{"formula": "ε-FeSi", "case": "-1.5% (110) biaxial strain", "xc": "HSE06", "calculated density [g/cm3]": 6.770, "average distance from each atom to its closest neighbor [angstrom]": 2.226, "shortest bond length from Fe to its first coordination sphere [angstrom]": 2.213, "d_max from Fe to its first coordination shell [angstrom]": 2.694, "out-of-plane strain ε⊥ for the (110) orientation [%]": 0.800, "measured": "unstrained FeSi (P213): density 6.1 g/cm³ (300 K)"}